First-principles data

MgZnHgO3 [P2/m], +2% uniaxial strain along [001], other dimensions held; B1WC; calculated Eg 2.06 eV